Calculated properties

Na5AgAs2S8 [Pm], +0.75% uniaxial strain along [010]; PBEsol (remark: doubtful); directional harmonic mean hole mass ⟨1/mh*⟩⁻¹ 1.403 m_e
C10H8N6 [P21], pressure: 0.5 GPa; HSE06+D3 (remark: doubtful); directional harmonic mean hole mass ⟨1/mh*⟩⁻¹ 8.528 m_e
SrSiNbVO8 [P3]; mBEEF (remark: doubtful); directional harmonic mean hole mass ⟨1/mh*⟩⁻¹ 2.243 m_e
Rb4F3Br [Pmmm]; vdW-DF-cx (remark: doubtful); directional harmonic mean hole mass ⟨1/mh*⟩⁻¹ 1.642 m_e
ScAlN2 [Pca21]; GLLB-SC; directional harmonic mean hole mass ⟨1/mh*⟩⁻¹ 0.808 m_e
chalcopyrite CuAlSe2 [I-42d], uniaxially strained by +1% along [001], zero transverse strain; PBEsol; directional harmonic mean hole mass ⟨1/mh*⟩⁻¹ 0.316 m_e; strain energy per atom 0.594 meV atom⁻¹; uniaxial normal stress (compression negative) 0.974 GPa
Mg4Sn3GeAs8 [P1], uniaxially strained by +2% along [001]; mBEEF; directional harmonic mean hole mass ⟨1/mh*⟩⁻¹ 0.251 m_e
SNF3 [Pnma], pressure: 4 GPa; v2-sregTM; directional harmonic mean hole mass ⟨1/mh*⟩⁻¹ 2.316 m_e
CaS2C2O6Cl6 [R-3]; rev-vdW-DF2 (remark: doubtful); directional harmonic mean hole mass ⟨1/mh*⟩⁻¹ 3.186 m_e
AuC2N3 [Cmcm]; r2SCAN (remark: doubtful); directional harmonic mean hole mass ⟨1/mh*⟩⁻¹ 0.792 m_e
PbZn5Te6 [P3m1]; LDA; directional harmonic mean hole mass ⟨1/mh*⟩⁻¹ 0.318 m_e
AgNaIn2Te4 [I-42m]; OFR2; directional harmonic mean hole mass ⟨1/mh*⟩⁻¹ 0.258 m_e
orthorhombic ZnGeN2 [Pna21], uniaxially strained by -1% along [001]; mBJ; directional harmonic mean hole mass ⟨1/mh*⟩⁻¹ 0.646 m_e
C8H7SbSe2 [P21]; r2SCAN+D3(BJ); directional harmonic mean hole mass ⟨1/mh*⟩⁻¹ 1.916 m_e
CaSnO3 [R-3], shear strain of +1.5% between the [0001] and [1-100] directions; LMBJ (remark: doubtful); directional harmonic mean hole mass ⟨1/mh*⟩⁻¹ 2.640 m_e
PbZrS3 [Pm-3m]; PBEsol (remark: doubtful); directional harmonic mean hole mass ⟨1/mh*⟩⁻¹ 0.756 m_e
ZnTe [Pnma], pressure: 1 GPa; PBEsol; directional harmonic mean hole mass ⟨1/mh*⟩⁻¹ 0.244 m_e; vs observed: ZnTe (phase not stated) at ambient pressure: hole mass 0.6 m_e (weighted average)
PdPbF6 [R-3m]; r2SCAN (remark: doubtful); directional harmonic mean hole mass ⟨1/mh*⟩⁻¹ 2.369 m_e
SbGaF6 [R-3]; PBEsol (remark: doubtful: two programs disagree under PBEsol); directional harmonic mean hole mass ⟨1/mh*⟩⁻¹ 1.981 m_e
C4H16Cl6N2Pt [Immm]; WC (remark: doubtful); directional harmonic mean hole mass ⟨1/mh*⟩⁻¹ 4.686 m_e
C4H20B4Br2N2O6 [P-1], pressure: 3 GPa; rev-vdW-DF2 (remark: doubtful); directional harmonic mean hole mass ⟨1/mh*⟩⁻¹ 3.982 m_e
FePTe [P21/c]; AM05 (remark: doubtful); directional harmonic mean hole mass ⟨1/mh*⟩⁻¹ 1.024 m_e
LaFI2 [P63/mmc]; PBEsol+D3(BJ); directional harmonic mean hole mass ⟨1/mh*⟩⁻¹ 0.503 m_e; G_Hill 22.37 GPa; Hill Young's modulus EH 56.92 GPa; single-crystal elastic constant C11 92.03 GPa; single-crystal elastic constant C12 40.42 GPa
C18H10Cl2O2Se2 [P-1], at 1 GPa; rVV10 (remark: doubtful); directional harmonic mean hole mass ⟨1/mh*⟩⁻¹ 4.526 m_e
3R-CuInO2, shear strain of +3% between the [1-100] and [11-20] directions; r2SCAN (remark: doubtful); directional harmonic mean hole mass ⟨1/mh*⟩⁻¹ 2.570 m_e
In3Y4BN8 [P3m1], pressure: 5 GPa; LAK; directional harmonic mean hole mass ⟨1/mh*⟩⁻¹ 4.871 m_e
BaMoO4 [I41/a], pressure: 16 GPa; GLLB-SC; directional harmonic mean hole mass ⟨1/mh*⟩⁻¹ 2.655 m_e
MgSb4O8 [P-1]; TM; directional harmonic mean hole mass ⟨1/mh*⟩⁻¹ 1.515 m_e; median of the energy distribution of optical transitions 5.314 eV
MgZnO2 [I-42d], +1.5% biaxial strain in the (001) plane, other dimensions held; r2SCAN-L; directional harmonic mean hole mass ⟨1/mh*⟩⁻¹ 1.040 m_e
delafossite ScCuO2 [R-3m], +1.5% (0001) biaxial strain; PBEsol+U (remark: doubtful); directional harmonic mean hole mass ⟨1/mh*⟩⁻¹ 1.895 m_e
fcc Ar, pressure: 8 GPa; HSE06+D3 (remark: doubtful); directional harmonic mean hole mass ⟨1/mh*⟩⁻¹ 1.343 m_e
CaPbP2O8 [C2/c]; r2SCAN-L; directional harmonic mean hole mass ⟨1/mh*⟩⁻¹ 2.045 m_e